Formula  Space group  System  Method  Remark  Result
Ru(0001) (clean)  -  band of the skeletal bend at C bonded to O, two Ru and W (mixed with the skeletal bend at C bonded to O and W; skeletal bend at W bonded to five C and four Ru; the highest in wavenumber of 3 such; one mode per cell) at the reacting site after the step W(CO)6 → W(CO)5* + CO*, 1.0 nm² per periodic cell  rev-vdW-DF2  not checked against measurements; the product may have lower forms  surface-normal component of the infrared intensity per cell 19 km/mol
GaP (space group F-43m) doped with Ge to 1.5×10²¹ cm⁻³ (6.25% substitution of P)  -  periodically doped with neutral impurities, r2SCAN cell parameters from before doping, excluding SOC  r²SCAN  not checked against measurements  rigid-band E_V − E_F of the undoped host at the same hole density 0.335 eV; DOS at the Fermi level in the rigid-band approximation (undoped host, same hole density) 7.3e+21 per eV per cm³
diamond cubic Si  Fd-3m  Bi on Si's site next to Pt on Si's site, net spin 0 μB at charge +1 and 1 μB at charge 0  DD-r2SCAN  the spin is unsure  (1+/0) defect level above the top of the valence band 0.49 eV; (1+/0) defect level below the bottom of the conduction band 0.66 eV
fluorinated bixbyite In2O3(111), with 3.4 F per nm²  -  reaction In* + 3 F* + 2 Htfac(g) → In vacancy + InF(tfac)2(g) + 2 HF(g) (tfac = trifluoroacetylacetonate) at a top In atom (originally bonded to 3 O and 3 F), 1.78 nm² cell  HSE06-D3(BJ)//r2SCAN+rVV10  r2SCAN+rVV10 missed its lab check on which materials etch  overall energy of reaction per atom etched 4.90 eV
the reaction Cu(hfac)2(g) + HCOOH(g) → Cu(s) + 2 Hhfac(g) + CO2(g)  -  Hhfac: hexafluoroacetylacetone (enol), hfac: hexafluoroacetylacetonate  optB88-vdW//rev-vdW-DF2  this method missed its lab check, putting depositions too far uphill  E_elec(products) − E_elec(reactants) -0.89 eV; thermodynamic driving force as ΔG of reaction at 200 °C, each gas at 1 bar -1.73 eV; thermodynamic driving force as ΔG of reaction at 300 °C, each gas at 1 bar -1.90 eV; thermodynamic driving force as ΔG of reaction at 400 °C, each gas at 1 bar -2.06 eV
hydroxylated m-HfO₂(001) surface at a bridging OH coverage of 7.6 nm⁻²  -  band of the O-H stretch of hydrogen-bonded OH bonded to two Hf (the higher in wavenumber of 2 such; one mode per cell) at the reacting site after the step O-H* + MoO2Cl2 → O-MoO2Cl* + HCl, 1.1 nm² per periodic cell  rev-vdW-DF2  the product may have lower forms  mean length of the bonds involved in the stretch 1.000 Å
amorphous In-Ga-Zn oxide (In:Ga:Zn = 10:1:1)  -  O atom (bonded to 4 In; 3.70 Å from the defect) at an O vacancy (charge +2; the missing O was bonded to 2 In and 1 Zn; nearest metals In at 2.4 Å, Zn at 2.5 Å, In at 2.6 Å, In at 3.3 Å and In at 3.6 Å)  r²SCAN  such values missed their lab check; a learned potential made the glass; the structure isn't a minimum in HSE06; includes a lasting rearrangement of the glass  ¹⁷O C_Q 2.93 MHz; quadrupolar asymmetry parameter η_Q 0.69
first transition state in the aqueous cleavage of the Si-Si bond of Si(OH)3-Si(SiH3)2GeH3 (a cluster model of SiGe) by water  -  3 further explicit waters, in pure water, associative path; at this point: Si-O forms  B3LYP-D4/C-PCM  -  silicon–silicon separation along the bond to the leaving group 2.341 Å; imaginary frequency magnitude 113 cm⁻¹; Si···O distance for the bond being formed 2.285 Å; entering group–reaction centre–leaving group angle 83 degrees
SiBr₃Cl* → SiBr₂Cl* + Br* on the Si-terminated (101̄1) surface of hexagonal MoSi₂  -  -  harmonic transition-state theory on r2SCAN+rVV10//rev-vdW-DF2  the same calculation in rev-vdW-DF2 missed its lab check on barriers; the surface itself rearranges  log10(k_f/s⁻¹) at 200 °C 5.5; log10(k_f/s⁻¹) at 300 °C 6.8; log10(k_f/s⁻¹) at 400 °C 7.7; log10 of the reverse rate constant in s⁻¹ at 300 °C, per site at unit coverages -3.5; log10 of the probability of reaction per surface impingement from the gas at 300 °C -5.9
In-Zn-O in the amorphous phase (In:Zn at. ratio 5:1)  -  Zn atom (neighbours O at 1.96, 2.03, 2.12 and 2.34 Å; H at 1.72 Å; nearest metal Zn at 2.85 Å; 1.72 Å from the defect) at an O vacancy holding two H (charge 0; as two H on metals; the missing O was bonded to 2 In and 1 Zn; nearest metals Zn at 1.9 Å, In at 2.2 Å, In at 2.4 Å, Zn at 3.2 Å and In at 3.4 Å)  LAK on r2SCAN geometries  such values missed their lab check; a learned potential made the glass; the structure isn't a minimum in HSE06  ⁶⁷Zn quadrupole coupling constant (C_Q) -13.3 MHz; quadrupolar asymmetry parameter η_Q 0.86
dititanium nitride  P4₂/mnm  Re substitutional on Ti, chemical potentials bounded by the elemental phases or spontaneous vacancy formation, competing compounds not considered  PBEsol on r2SCAN geometries  not checked against measurements  solution energy of Re under Ti-rich conditions, relative to bulk Re 1.74 eV; solution energy of Re under N-rich conditions, relative to bulk Re -0.47 eV
zirconium(IV) silicate  I4₁/amd  P–vacancy complex (P_Si–v_O), most stable configuration of each charge state  r²SCAN  the spin is unsure; not checked against measurements  lowest eigenvalue of the elastic dipole tensor in charge state -1, with the Fermi level at the VBM (positive for lattice expansion) -4.7 eV; intermediate principal value of the elastic dipole tensor (positive = expansive) for charge state -1, Fermi level at the VBM -1.0 eV; most positive principal value of the elastic dipole tensor for charge state -1, Fermi level pinned at the VBM (positive for an expansive defect) 1.3 eV
MgO  Fm-3m  F on O's site next to F on O's site, charge +1, spin 1/2, about D2h symmetry, nucleus: Mg with 4 O at 2.02 to 2.09 Å, with the most spin, mean of 2 alike  r2SCAN on HSE06 geometries  this charge is never the stable one  e²qQ/h for ²⁵Mg -5.18 MHz; spin-up minus spin-down electron count in the atom's Voronoi cell 0.142 electrons
rutile (titanium(IV) oxide)  -  Rh substitutional on Ti, net spin moment: 3 μB for charge +2, 2 μB for charge +1  HISS  the carrier changes its orbital on the way; depends on the cell's size; the host also self-traps holes; from an extrapolated curve; such barriers missed their lab check, and real ones can be far lower  classical h⁺ capture barrier (CCD curve crossing, q_initial = +1) 0.11 eV; Marcus hole-capture barrier, q = +1 0.03 eV
an O vacancy with added S near the interface of amorphous HfO2 on amorphous In2O3  -  6.5 Å into the amorphous In2O3 from interface 1  HISS  one site in one model; a lower structure may be missing; includes a wider rearrangement of the stack; not checked against measurements  detachment energy of sulfur as a free atom when the Fermi level lies at the valence band edge of amorphous In₂O₃ 3.68 eV
iridium(IV) oxide  P4₂/mnm  interstitial Mn  PBEsol on r2SCAN geometries  not checked against measurements  solution energy of Mn relative to bulk Mn 1.75 eV
ordered Hf₀.₅Zr₀.₅O₂  Pc  N–Sr complex (N_O–Sr_Hf), polar o-phase, (001) planes stacked Hf/Zr/Hf/Zr, q = +1, O site with 2 × d(Hf–O) of 2.04–2.13 Å and 1 × d(Zr–O) of 2.17 Å  r²SCAN  -  Bader effective charge of an individual Hf atom at a distance of 3.8 Å from the defect center 2.65 e; Bader effective charge of an individual O atom at a distance of 4.3 Å from the defect center -1.34 e; Bader effective charge of an individual O atom at a distance of 4.9 Å from the defect center -1.31 e
I in place of one Ni atom 5.2 Å below the ferromagnetic Ni(100) surface  -  -  BEEF-vdW on rescaled rev-vdW-DF2 geometries  the same calculation in rev-vdW-DF2 missed its lab check on pure metals  energy to replace nickel with iodine, using ferromagnetic solid nickel and gas-phase HI minus ½ H₂ as reservoirs 2.23 eV
osmium monosilicide  Pm3̄m  suspended (111)-oriented film, 2.97 nm in thickness,, 35-atomic-layer slab with two Si-terminated surfaces  PBEsol on rescaled r2SCAN geometries  not checked against measurements  excess energy with respect to bulk at 0 K with diamond-cubic silicon as the reference for surplus atoms 0.083 eV/atom; 0 K surface excess energy per nominal area with a diamond-cubic silicon reservoir for off-stoichiometric atoms 1.56 J/m²
bare Ag(111)  -  ordered monolayer of the alkyne C12H5F17 (R-C≡CH → RCC* + ½ H2, R = 1H,1H,2H,2H-perfluorodecyl), 2.78 molecules per nm², 1 per cell  r2SCAN+rVV10 on rev-vdW-DF2 geometries  not checked against measurements  ΔE_rxn per molecule (vs uncoated surface + gas, negative if favourable) -1.06 eV; work function of the bare surface 4.53 eV
HfH(NH₂)Cl adsorbate on the Hf/N-terminated HfN(100) facet  -  -  optB88-vdW//rev-vdW-DF2  the same calculation in rev-vdW-DF2 missed its lab check  reaction energy to form it from solid hafnium and gaseous HCl, NH₃ and H₂ -4.40 eV
an extra H atom in amorphous Ru37Ta37N26  -  in one cell, at the highest saddle of the easiest endless path, with nearby atoms Ru 1.67, Ta 1.78, Ta 1.81 Å away, without zero-point energy  r²SCAN  not checked against measurements; for H in metallic glasses such barriers are mostly above the measured ones; a learned potential made the glass  E_a,perm (per atom, vs. H₂ gas) 0.45 eV; activation energy for diffusion 0.64 eV
amorphous phase of In-Ga-Zn-O with 1:2:1 cation stoichiometry  -  O atom (bonded to 2 In and 2 Ga at 2.00 to 2.30 Å), sample 8, generated by quenching, no defect introduced  r2SCAN with semicore states  such values missed their lab check; a learned potential made the glass  ¹⁷O C_Q 2.73 MHz
C-type yttrium sesquioxide  -  Ge–vacancy complex (Ge_Y–v_O), charge 0, spin 1/2, on the Y site with 6 O at a mean 2.28 Å, about C1 symmetry, nucleus: O with 4 Y at 2.21 to 2.35 Å, 3.86 Å from the atom with the most spin  r2SCAN on HSE06 geometries  this charge is never the stable one; in a test radical the isotropic part was over 25% off the all-electron value  ¹⁷O hyperfine coupling (A_xx + A_yy + A_zz)/3 -12.9 MHz; anisotropic ¹⁷O hyperfine coupling constant b (A∥ = a + 2b) -3.03 MHz
cleavage of the Si–O bond in the borosilicate glass model cluster Si(OH)₃–OB(OH)₂ by aqueous H₃PO₄ in the presence of H₃O⁺  -  extra explicit H2O: 3, etchant: 1 mol/L, preassociated, mechanism: associative  ωB97M-V/SMD//B3LYP-D4  this method missed its lab check  ΔG of the reactant complex vs. separated reactants (25 °C) 31.6 kJ/mol; activation free energy from the separated reactants to the first transition state (Si–O bond formation) at 25 °C 57.6 kJ/mol; ΔG(INT1, adduct) at 25 °C relative to separated reactants 47.0 kJ/mol; Gibbs free energy of the second transition state (H transfer) relative to the separated reactants at 25 °C 65.9 kJ/mol; Gibbs free energy change from the separated reactants to the second intermediate, an adduct, at 25 °C 57.8 kJ/mol; Gibbs free energy of TS3 (Si-O bond cleavage) relative to the separated reactants at 25 °C 59.6 kJ/mol
antipolar Pbca-ZrO₂ with 12.5% of the host cations replaced by thulium and 3.12% of the oxygen sites left vacant to compensate  -  zero pressure, one Zr₂₈Tm₄O₆₂ SQS  r²SCAN  not checked against measurements  energy relative to the polar orthorhombic Pca2_1 phase -8.8 meV per formula unit
substitutional bismuth on an niobium site in a-Ni₆₀Nb₄₀  -  avg. over sites  RPBE on r2SCAN geometries  not checked against measurements; a learned potential made the glass; only 2 sites gave a value; sites were chosen for an easy hop of the host's atom  migration energy for exchange with a neighbouring Nb vacancy 0.34 eV
O dangling bond (backed by three Hf) with added H near the interface of amorphous HfO2 on monolayer WS2  -  a-HfO₂ side of interface 2, d = 1.5 Å  HSE06+D3(BJ)  one site in one model; the defect moves or rebonds away from this site; a lower structure may be missing; not checked against measurements  binding energy (positive if bound) relative to a free H atom, Fermi level at the VBM of monolayer WS₂ 4.62 eV
SiGe:Zn (F-43m, N_Zn = 3.7×10²⁰ cm⁻³, 1.56% of Si sites)  -  ordered alloy supercell, periodic charge-neutral doping, pristine r2SCAN lattice constants, SOC not included  TASK on r2SCAN geometries  not checked against measurements  rigid-band E_V − E_F of the undoped host at the same hole density 0.329 eV; DOS at the Fermi level in the rigid-band approximation (undoped host, same hole density) 3.6e+21 per eV per cm³
CuBe intermetallic  Pm3̄m  under uniaxial tension along [111], all other stress components relaxed  r²SCAN  past the first instability in r2SCAN  E_strain at tensile strain ε = 12.5% 104.0 meV atom⁻¹; E_strain at tensile strain ε = 15% 139.4 meV atom⁻¹; E_strain at tensile strain ε = 17.5% 176.7 meV atom⁻¹; E_strain at tensile strain ε = 20% 215.1 meV atom⁻¹; E_strain at tensile strain ε = 22.5% 253.5 meV atom⁻¹; E_strain at tensile strain ε = 25% 292.1 meV atom⁻¹
In-Zn-O in the amorphous phase (In:Zn at. ratio 1:3)  -  O atom (bonded to 1 In and 3 Zn; 3.88 Å from the defect) at interstitial H (charge +1; as a hydroxyl; nearest metals Zn at 2.3 Å, In at 2.5 Å, In at 2.5 Å, In at 2.7 Å and In at 2.8 Å)  r²SCAN  not checked against measurements; a learned potential made the glass; without the cell's charged background, about 0.2 eV higher per unit of positive charge; with the core hole its sign may differ  initial-state chemical shift of the O 1s binding energy from its mean in the defect-free film 0.05 eV; initial-state O 1s core-level binding energy shift relative to the same atom in the defect-free structure 0.24 eV
amorphous phase of In-Ga-Zn-O with 4:1:1 cation stoichiometry  -  O atom (bonded to 3 In and 1 Zn; 2.77 Å from the defect) at an O vacancy (charge 0; the missing O was bonded to 4 In; nearest metals In at 1.8 Å, In at 2.1 Å, In at 2.2 Å, In at 2.8 Å and In at 3.5 Å)  r²SCAN  not checked against measurements; a learned potential made the glass; includes a lasting rearrangement of the glass; with the core hole its sign may differ  initial-state chemical shift of the O 1s binding energy from its mean in the defect-free film 0.33 eV; initial-state O 1s core-level binding energy shift relative to the same atom in the defect-free structure -0.05 eV